Simulation summary

Q: What does DFT-r2SCAN give for interstitial O near the interface of amorphous HfO2 on amorphous InGaZn4O7 (1.2 Å into the amorphous HfO2 from interface 1, bonded to 2 O at charge +2, bonded to 2 Hf + 1 Zn at charge -2) (remark: one site in one model; one charge is only metastable; the glass itself may hold the carrier; the defect moves or rebonds away from this site; the same calculation in HSE06 missed its lab check)?
A: The +1/0 trap level above the valence band edge of amorphous InGaZn₄O₇ is -0.31 eV.

Task: estimate the DFT-r2SCAN result for an O vacancy with 2 N in place of 2 O beside it near the interface of amorphous Al₂O₃ on amorphous InGaZn₄O₇ (0.2 Å into the amorphous Al2O3 from interface 1) (remark: one site in one model; one charge is only metastable; the glass itself may hold the carrier; includes a wider rearrangement of the stack; the same calculation in HSE06 missed its lab check).
Answer: +4/+3 trap level above the valence band edge of amorphous InGaZn₄O₇ -0.07 eV